DFT results

Crystal & Space group & Theory & Electronic part of the relative permittivity at the r²SCAN level & lab value \\
\hline
LaF3 (lanthanum fluoride) & No. 59 & r2SCAN & 2.97 & - \\
AlF3 (aluminum fluoride) & No. 182 & r2SCAN & 2.04 & - \\
Tl2SnS3 (thallium tin sulfide) & No. 62 & r2SCAN & 8.29 & - \\
Ba1 O6 Sr1 Ta1 Y1 & No. 86 & r2SCAN & 4.16 & - \\
Bi2O3 (bismuth oxide) & No. 143 & r2SCAN & 4.59 & - \\
RbLi3TiS4 & P-43m & r2SCAN & 3.22 & - \\
NaNbO3 (sodium niobium oxide) & No. 87 & r2SCAN & 3.03 & - \\
Co2Sn3Te3 (cobalt tin telluride) & No. 148 & r2SCAN & 21.95 & - \\
NbVO5 (niobium vanadium oxide) & No. 84 & r2SCAN & 4.86 & - \\
fergusonite LuNbO4 & No. 15 & r2SCAN & 4.62 & - \\
Ca2 O4 Si1 & No. 8 & r2SCAN & 3.00 & - \\
MgSe (magnesium selenide) & No. 109 & r2SCAN & 3.61 & MgSe (rock-salt, Fm-3m): electronic permittivity = 5.95 \\
Si6B7P7H36 & C2 & r2SCAN & 1.45 & - \\
Cl4 Ga1 Te3 & No. 1 & r2SCAN & 4.26 & - \\
Ca1 O4 S1 & No. 174 & r2SCAN & 3.13 & Ca1 O4 S1 (anhydrite, Cmcm): electronic permittivity = 2.5 (polycrystal, optical frequencies) \\
Sr2YBiO6 & Pn-3 & r2SCAN & 4.11 & - \\
BaW2O7 (barium tungsten oxide) & No. 15 & r2SCAN & 4.53 & - \\